First-principles data

When the product complex of the gas-phase abstraction TiCpCl3 + SiH3 → TiCpCl2 + SiH3Cl (doublet) is calculated with ωB97X-D3(BJ), the ΔS(298 K, 1 bar) relative to separated reactants is -150.4 J/(mol K), the total Hirshfeld charge of the reactant 1 fragment is -0.18 e and the excess of spin-up over spin-down electrons on the first reactant's atoms is 0.99.
We ran r²SCAN on the deformation stacking fault I2 on the (0001) basal plane of a random hexagonal close-packed Ru0.917W0.083 alloy (without segregation) (remark: this method missed its lab check) and found that its stacking fault energy is 614 mJ/m².